According to DFT (PBEsol), a (110)-oriented Zn₄Ni₅Cr surface [P4/mmm] (3.6 Å slab) has a work function Φ of 4.64 eV.
At the hybrid DFT (HSE06) level, TiZn₂Ag₄GeSe₈ [C2] shows a ρ_calc of 5.410 g cm⁻³, a mean NN distance of 2.463 Å, an a-axis length of 8.498 Å, a unit cell dimension b of 11.17 Å, a unit cell dimension c of 8.502 Å and a lattice parameter β (conventional cell) of 90.04 degrees.
At the DFT (PBEsol) level, a (0001)-oriented In₂Pd₂Sc surface [P3̄m1] (16.4 Å slab) shows a density of electronic states g(E) within roughly 0.2 eV on either side of the Fermi level of 0.406 states/eV per atom.
According to DFT (r2SCAN), CdSiSbAs [I2₁2₁2₁] has a me* of 0.06 m_0.
At the DFT (LDA) level, a Si-for-Ga substitution (site 2 of 3) in Ga₃In₃PAs₅ [Cm] (1/9 substitution) (remark: doubtful: it includes the strain energy of another functional's geometry) shows a substitution energy of 0.95 eV.
At the AM05 level, a Mg-for-Bi substitution (site 2 of 4) in Bi₉La₂Sr [P4/mmm] (1/18 substitution) (remark: doubtful: it includes the strain energy of another functional's geometry) shows a substitution energy of 0.05 eV.
According to DFT (PBEsol), a (100)-oriented AgLaOSe surface [P4/nmm] (4.1 Å slab) has a calculated Eg of 1.15 eV.
At the r²SCAN+SOC level, Al₄Ba₂Si₃Ge [C222] shows a density of electronic states g(E) within roughly 0.4 eV on either side of the Fermi level of 0.303 states/eV per atom.
At the hybrid DFT (HSE06) level, an Au-for-Ni substitution in NiCoZr₃Si₃ [Amm2] (1/6 substitution) shows a substitution energy of 1.05 eV.
Experiment gives undoped SnCdCu2S4 (tetragonal, I-42m) a band gap of 1.4 eV. According to N12-SX, a Te-for-Cu substitution in stannite SnCdCu₂S₄ (1/8 substitution) has a calculated largest Eg near the Fermi energy of 0.749 eV and a calculated E_LUMO − E_HOMO of 0.000 eV.
According to DFT (PBEsol), a neutral Sc-on-Sb antisite (site 2 of 2) in ScSb [P63/mmc] (32-atom cell) has a density of electronic states g(E) within roughly 0.4 eV on either side of the Fermi level of 0.479 states/eV per atom.
At the MACE-MPA-0 (machine-learned potential) level, Nb₂TaCaO₈ [Cm] shows a volume of 14.9 Å^3/atom.
At the PET-OMAD-S (machine-learned potential) level, Pd₂Ru₂SbAs [P4̄m2] shows an elastic-constant Debye temperature TD of 310.7 K.
According to DFT (r2SCAN), the (11-20) surface of Ta2VO6 [P-31m] (10.3 Å film) has a surface energy γ of 1.47 J m⁻².
At the DFT (r2SCAN) level, a Pt-for-Ni substitution (site 1 of 3) in CuNi₃ [Pmm2] (1/24 substitution) shows a substitution energy of -0.36 eV.
According to DFT (r2SCAN), an Al-for-Zn substitution (site 1 of 2) in BiZn₂Au₁₀ [P1̄] (1/4 substitution) (remark: doubtful: it includes the strain energy of another functional's geometry) has a substitution energy of -0.59 eV.